Within LDA, Ti6AlTlN2 [No. 225] (remark: doubtful) is found to have a DOS within ~0.4 eV of EF of 1.028 states/eV per atom. Ru3Ni2Si10 [No. 71] was studied in GGA-PBE, where its DOS within ~0.4 eV of EF equals 0.409 states/eV per atom. Within r²SCAN, P replacing N (next to 2 Hf and 4 Ti) in HfTi4N5 [No. 12] (site fraction 1/15) is found to have a DOS within ~0.4 eV of EF of 0.393 states/eV per atom. A neutral missing Na atom in a sheet of NaTiWO4 (28-atom host supercell) was studied in r²SCAN, where its DOS within ~0.4 eV of EF equals 0.284 states/eV per atom, its cell spin magnetic moment equals 1.976 Bohr magnetons and its maximum local spin moment equals 0.334 Bohr magnetons. Hf2Ti4C3N3 [No. 5] was studied in r²SCAN, where its DOS within ~0.4 eV of EF equals 0.295 states/eV per atom. Ta4Co8AlAg3 [No. 139] was studied in GGA-PBE (remark: doubtful), where its DOS within ~0.4 eV of EF equals 0.641 states/eV per atom. Sb replacing Si (next to 4 Ge, 5 Ni and 1 Pt) in Pt2Ni2GeSi3 [No. 99] (-2% (001) epitaxial strain, dopant fraction 1/12) was studied in AM05, where its DOS within ~0.4 eV of EF equals 0.350 states/eV per atom. Ca replacing Ba in BaIr2P2 [No. 139] (site fraction 1/5) was studied in GGA-PBEsol, where its DOS within ~0.4 eV of EF equals 0.433 states/eV per atom. A neutral missing Ni atom in L21 Ni2ZnGe (32-atom host supercell) was studied in r²SCAN, where its DOS within ~0.4 eV of EF equals 0.480 states/eV per atom. Within PW91+U, VNbC2 [No. 166] is found to have a DOS within ~0.4 eV of EF of 0.457 states/eV per atom. WVS4 [No. 59] was studied in optB88-vdW, where its DOS within ~0.4 eV of EF equals 0.453 states/eV per atom. A neutral missing Ti atom (next to 3 C and 3 N) in Hf3Ti3C2N4 [No. 8] (36-atom host supercell) was studied in r²SCAN, where its DOS within ~0.4 eV of EF equals 0.242 states/eV per atom. Within GGA-PBE, Sc6GaTe2 [No. 189] is found to have a DOS within ~0.4 eV of EF of 1.069 states/eV per atom. Within LDA, Mn replacing Ni in Co3Ni2Si10 [No. 2] (site fraction 1/4) is found to have a DOS within ~0.4 eV of EF of 0.327 states/eV per atom. Within GGA-PBE, a neutral missing Se atom in 2H-NbSe2 [No. 194] (24-atom host supercell) (remark: doubtful) is found to have a DOS within ~0.4 eV of EF of 0.536 states/eV per atom. FeIrAl2 [No. 225] was studied in SCAN (remark: doubtful), where its DOS within ~0.4 eV of EF equals 0.457 states/eV per atom and its spin polarization near the Fermi level equals -12.82 %. Within revPBE, N replacing C (site 4 of 5) in Al4HfZrC5 [No. 160] (20% N substitution) is found to have a DOS within ~0.4 eV of EF of 0.084 states/eV per atom. PtNi3Al4 [No. 12] was studied in GGA-PBEsol, where its DOS within ~0.4 eV of EF equals 0.390 states/eV per atom. Within GGA-PBE, PbGe3 [No. 186] (remark: doubtful) is found to have a DOS within ~0.4 eV of EF of 0.155 states/eV per atom. A neutral H interstitial in PdTaNbS6 [Cm] (27-atom cell) was studied in r2SCAN+D3(BJ), where its DOS within ~0.4 eV of EF equals 0.155 states/eV per atom. Within GGA-PBE, Be2Si2As3P [Pm] is found to have a DOS within ~0.4 eV of EF of 0.064 states/eV per atom. MoSi4C5 [No. 156] was studied in LDA (remark: doubtful: the average over energy may be far from the value at the Fermi level itself, and can even change the other way), where its DOS within ~0.4 eV of EF equals 0.218 states/eV per atom. N replacing O in CuO [No. 131] (12.5% N substitution) was studied in WC, where its DOS within ~0.4 eV of EF equals 0.504 states/eV per atom. Within GGA-PBEsol, Cu2Al3 [No. 139] is found to have a DOS within ~0.4 eV of EF of 0.330 states/eV per atom. Hf2Zr2C3N [No. 166] was studied in GGA-PBE, where its DOS within ~0.4 eV of EF equals 0.164 states/eV per atom. orthorhombic Mo2C was studied in optB88-vdW, where its DOS within ~0.4 eV of EF equals 0.589 states/eV per atom. Within GGA-PBEsol, Zr8C3N5 [No. 8] is found to have a DOS within ~0.4 eV of EF of 0.277 states/eV per atom. N replacing O (6-fold site) in Sr2HfRuO6 [No. 87] (8.33% N substitution) was studied in GGA-PBEsol, where its DOS within ~0.4 eV of EF equals 0.454 states/eV per atom, its spin polarization near the Fermi level equals -2.44 %, its cell spin magnetic moment equals 0.629 Bohr magnetons and its maximum local spin moment equals 0.266 Bohr magnetons. Within optB88-vdW, In2AlP2As [P-3m1] is found to have a DOS within ~0.4 eV of EF of 0.392 states/eV per atom. P substituting for Se (site 2 of 3) in TaMoSSe3 [P3m1] (8.33% P) was studied in r2SCAN+D3(BJ), where its DOS within ~0.4 eV of EF equals 0.341 states/eV per atom. Within vdW-DF2, TaW2MoS8 [No. 187] is found to have a DOS within ~0.4 eV of EF of 0.177 states/eV per atom. Within GGA-PBEsol, As substituting for N in Ti4BNS2 [P-3m1] (1 in 4) is found to have a DOS within ~0.4 eV of EF of 0.360 states/eV per atom.